Computed values

With r2SCAN meta-GGA, we obtain for Co4AgRu5 (space group P4/mmm) (remark: doubtful) a net moment of 0.76 μB per atom.
With rev-vdW-DF2, we obtain for SnPb7Se4Te4 (space group Pm) (biaxially strained by -2.4% in the (010) plane) a volume of 30.7 Å³ per atom.
Calculations on Ti3AlN2 MAX phase with DFT (PBEsol) yield a lowest optical phonon at the zone centre (negative if imaginary) of 83.91 cm⁻¹.
With r2SCAN meta-GGA, we obtain for Zr2Ni4ZnAl (space group P-3m1) an energy of formation of -0.53 eV per atom.
With HSE06 hybrid DFT, we obtain for Y3CoGaS7 (space group P63) (ferromagnetic configuration) a calculated band gap of 1.94 eV.
With PET-OMat-S (machine-learned potential), we obtain for CsTcF6 (space group R-3m) a volume of 20.2 Å³ per atom.
With MS0, we obtain for Ti3Nb3Pt2 (space group R32) a reflectance at 589 nm of 69.44 %, a refractive index at 589 nm of 3.367, an extinction coefficient at 589 nm of 5.000, a refractive index at 193 nm of 1.449 and an extinction coefficient at 193 nm of 2.552.
Calculations on Sr2Cu2MgO2Se2 (space group I4/mmm) (at a pressure of 16 GPa) with HSE06 hybrid DFT yield a change in volume of -14.28 %.
Calculations on Co2WAl2 (space group I4/mmm) with PET-OMat-S (machine-learned potential) yield a volume of 13.7 Å³ per atom.
Calculations on C20H16Br2 (space group P-1) with rVV10 yield a calculated band gap of 2.85 eV.
With TM, we obtain for SrGeS3 (space group Pm-3m) a calculated band gap of 0.00 eV.
Calculations on aluminum monoxide (space group Imm2) (lattice parameters set to GaO values) with r2SCAN meta-GGA yield a hole mass (harmonic mean over directions) of 1.377 m_e, a shear modulus (Hill average) of 49.92 GPa, a Young's modulus (Hill average) of 126.9 GPa, a Poisson's ratio (Hill average) of 0.271 and a longitudinal speed of sound in a polycrystal of 8.278 km/s.
Calculations on Y5Cu4Ga (space group P4/mmm) (+2.4% uniaxial deformation along [001]) with vdW-DF3-opt1 yield a density of states within about 0.2 eV of the Fermi level of 0.663 states/eV per atom.
With r2SCAN+D3(BJ), we obtain for C2H6N4Se2 (space group P21/c) (at a pressure of 3 GPa) a volume of 10.0 Å³ per atom.
Calculations on C28H12F4N4O2S2 (space group P-1) (at a pressure of 1 GPa) with HSE06+D3(BJ) (remark: doubtful) yield a mean electron mass of 1.55 electron masses.
With DFT-LDA, we obtain for SrGe2Se3 (space group Immm) a volume of 23.9 Å³ per atom.
Calculations on CoPd5 (space group Cmmm) (at a pressure of 5 GPa) with DFT (PBEsol) yield a volume of 13.7 Å³ per atom.
Calculations on zinc pyrophosphate (space group P21/c) with DFT (PBEsol) (remark: without LO-TO splitting) yield a top optical phonon of 1166 cm⁻¹.
With HSE06 hybrid DFT, we obtain for HfZrTi2As2 (space group Cmmm) a density of states within about 0.4 eV of the Fermi level of 0.416 states/eV per atom.
Calculations on MnFe6Ge (space group P-6m2) (uniaxial ε_[11-20] = +3.6%, ε⊥ = 0) with DFT (PBEsol) (remark: doubtful: the cells may differ in a second way, such as a distortion that only some of them made, so their differences needn't come from the stated change) yield a density of states within about 0.2 eV of the Fermi level of 0.997 states/eV per atom.
With HSE06+D3, we obtain for C9H5N (space group P-1) a calculated band gap of 3.95 eV.
With DFT (PBEsol), we obtain for DyPdAl2 (space group Cmcm) an energy of formation of -0.79 eV per atom.
Calculations on triiron boride (space group Pnma) with DFT (PBEsol) yield a net moment of 1.23 μB per atom.
With HSE06 hybrid DFT, we obtain for UNi6Ge6 (space group P6/mmm) a density of states within about 0.4 eV of the Fermi level of 0.235 states/eV per atom, a spin polarisation near the Fermi level of 14.08 % and a largest spin moment on one atom of 1.869 μB.